Calculated properties

CsPbSb in C2/m, No. 12 was studied in DFT (r2SCAN), where its atomic volume equals 43.3 Å^3/atom.
Within DFT (r2SCAN), La6MgIn in P4/mmm is found to have an atomic volume of 35.3 Å^3/atom.